Computed values

formula  symmetry  system  observed  functional  result
NaCl-type SnAs  -  -  -  SCAN  DOS within ~0.4 eV of EF 0.331 states/eV per atom
W2MoSi6  C222  neutral Mo vacancy, 36-atom cell  -  PBE  calculated energy of the lowest unoccupied state relative to the highest occupied state 0.000 eV
orthorhombic HfZrTiN3  Imm2  -  -  PBEsol  DOS within ~0.2 eV of EF 0.376 states/eV per atom
(001) NaCl-type LaS surface  -  11.6 Å thick film  -  PET-MAD-S 1.6 (machine-learned potential)  surface energy γ 0.62 J m⁻²
BaMgMnO3  C2  Li substituting for Mg, 1 in 6  -  PBE  unit cell dimension a 5.548 Å; lattice parameter b 10.82 Å; unit-cell edge length c 3.583 Å; average distance from the impurity site to the 5 nearest atoms 2.163 Å; volume change per atom -1.127 %
rhombohedral Ag2ClBr  R-3m  Pb(Ag), 1 in every 14 substituted  -  PBEsol  unit cell dimension a 3.989 Å; unit-cell edge length c 19.36 Å; average distance from the impurity site to the 6 nearest atoms 2.954 Å; volume change per atom 3.445 %
Li2AgSn  Fm-3m  neutral Ag-on-Sn antisite, 32-atom cell  -  r2SCAN  DOS within ~0.4 eV of EF 0.287 states/eV per atom
beta-GaS  -  -  band gap = 2.5 eV  PBE0@PBE  calculated band gap 2.94 eV